Experimentally, LiAlO2 (phase not stated) has a refractive index of 1.624 (at 589 nm, in the basal plane). At the r²SCAN with independent particles and G0W0's gap, at long wavelengths level, α-LiAlO2 (R-3m) (gap: G0W0, wavelength: 150, thickness: 500) shows a static refractive index in the independent-particle approximation of 1.62 and an independent-particle birefringence Δn in the long-wavelength limit of 0.018.